Within GGA-PBEsol, NiRuSi₂ (P2₁) (remark: without LO-TO splitting) is found to have a top optical phonon of 440 cm-1.

A (11-20) slab of HgCdBeSe₃ (P3m1) (8.1 Å film) was studied in HSE, where its ionization energy equals 6.23 eV.

The (100) surface of K4IrO4 (I4/m) (7.8 Å film) was studied in GGA-PBEsol, where its calculated band gap equals 0.23 eV.

Within GGA-PBEsol, a tin-for-antimony substitution in In₃As₂Sb (P3m1) (1 in 4) (remark: doubtful: the moment doesn't fit the electron count, so bands are partly filled on this k-mesh) is found to have a net spin moment of the cell of 0.650 μB and a largest spin moment on one atom of 0.117 μB.